Task: estimate the DFT (PBEsol) result for RbKZnSe (F4̄3m) (fixed RbKZnTe cell).
Answer: isotropic shear modulus μ (Hill approximation) 5.77 GPa, modulus of elasticity (Hill average) 14.45 GPa, c11 18.24 GPa, c12 5.43 GPa and c44 5.38 GPa